crystal; space group; theory; calculated band gap [eV]
Cd4Be3Si3O12Te; P-43n, No. 218; hybrid DFT (HSE06); 4.25
AgBi5Ta4O18; Cm; hybrid DFT (HSE06); 3.91